{"formula": "adsorbed H2 on the aluminum-terminated (001) surface of θ-phase CuAl2 already carrying 4.8 N(CH3)2 per square nanometer", "case": "1.46 nm² cell", "xc": "rev-vdW-DF2", "remark": "the surface itself rearranges; the search may have missed a lower arrangement of the layer", "net Bader charge on the adsorbate [e]": 0.00, "work function change on adsorption [eV]": -0.01, "highest harmonic wavenumber of the adsorbate [cm-1]": 4278}
{"formula": "InGaZnO4 (R3m) with Ti on 6.25% of the In sites (7.7×10²⁰ cm⁻³)", "case": "crystal with Ga and Zn in separate layers, periodic array of neutral dopants, at the undoped r2SCAN lattice, no spin-orbit coupling", "xc": "TASK on r2SCAN geometries", "remark": "not checked against measurements; dopant states pin the Fermi level, so the carrier count is an estimate", "mean energy of the lowest Ti d level in the conduction band (above the valence band edge) [eV]": 3.41, "bottom of the lowest Ti d level in the conduction band (above the valence band edge) [eV]": 3.30, "top of the lowest Ti d level in the conduction band (above the valence band edge) [eV]": 3.44, "filling of the lowest Ti d level in the conduction band [%]": 18, "share on Ti of the lowest Ti d level in the conduction band [%]": 76}
{"formula": "monoclinic HfO2", "sg": "P2_1/c", "case": "C at an interstitial site, charge -1, spin 1/2, about C1 symmetry, nucleus: Hf with 7 O at 2.05 to 2.24 Å, 4.79 Å from the atom with the most spin", "xc": "r2SCAN on HSE06 geometries", "remark": "this charge is never the stable one; the isotropic part lacks core polarization", "isotropic ¹⁷⁷Hf hyperfine coupling a [MHz]": 10.5, "axial ¹⁷⁷Hf hyperfine coupling b (A∥ = a + 2b) [MHz]": 0.88}
{"formula": "hydrogenated amorphous silicon, with 10% H (modelled as H12Si108)", "case": "one HF molecule, at one cell's bottleneck, in a ring of 16 Si atoms, centred 1.39 Å from the nearest atom of the undisturbed glass, closest contact H to H 1.22 Å", "xc": "transition-state theory on r2SCAN+rVV10", "remark": "not checked against measurements; a learned potential made the glass; for the intact gas, which may also react with the glass; uncertain by an order of magnitude or more; a real film may be far more permeable", "log10 of the permeability in mol/(m s Pa) (that cell's, dilute gas, 25 °C)": -27.8, "log10 of the permeability in mol/(m s Pa) (that cell's, dilute gas, 200 °C)": -23.1, "log10 of the permeability in mol/(m s Pa) (that cell's, dilute gas, 400 °C)": -20.7}
{"formula": "otherwise H-covered Si(001)-2×1 with rebonded SB steps", "case": "reaction SiH2Cl* + H* → SiH2* + HCl(g) (elimination from an adsorbed fragment; the group's Cl leaves with the other site's H, and its Si atom bonds to that site) at two neighbouring rebonded atoms at a step's foot (Si-SiH2Cl and Si-H), 4.73 nm² cell", "xc": "r2SCAN+rVV10", "zero-point correction to the activation barrier [eV]": -0.12, "zero-point correction to the reaction energy (to the separated products) [eV]": -0.08}
{"formula": "gas-phase reaction La(NEtMe)3 + NH3 → La(NH2)(NEtMe)2 + HNEtMe", "xc": "transition-state theory on ωB97M(2)//PBE0-D3(BJ)", "remark": "not checked against measurements; the saddle lies below the separated products; the reactants first form a complex; the barrier from the reactants' complex may be much higher", "log10 of the rate per molecule in s⁻¹ under 100 Pa of the co-reactant (200 °C)": 6.3, "log10 of the rate per molecule in s⁻¹ under 100 Pa of the co-reactant (300 °C)": 5.7, "log10 of the rate per molecule in s⁻¹ under 100 Pa of the co-reactant (400 °C)": 5.2}
{"formula": "heavily doped Si (Fd-3m) with Ga substituting for 0.781% of the host atoms (3.9×10²⁰ cm⁻³)", "case": "periodic array of neutral dopants, at the undoped r2SCAN lattice, no spin-orbit coupling", "xc": "LAK on r2SCAN geometries", "remark": "the same calculation in HSE06 missed its lab check", "calculated change in the band gap on doping (between the host-like band edges) [eV]": -0.062}
{"formula": "Mo(110) surface with a 1/2 ML (2×1) oxygen overlayer in threefold sites", "case": "O atom (bonded to N, and to Mo of the surface) of intact adsorbed N2O, coverage 0.89 per nm²", "xc": "RPBE ΔSCF on r2SCAN+rVV10 geometries", "remark": "not checked against measurements; at best metastable, as a reacted form is lower", "core-level O 1s binding-energy shift (relative to O bonded to N in gaseous N2O, after adding the adsorbate-free surface's work function) [eV]": -5.84}